DFT results

When the (11-20) surface of SnSi2Ge3 (P3m1) (4.1 Å film, hydrogen-capped) is calculated with PBEsol, the surface energy relative to the bulk and H2 molecules is 0.250 J/m².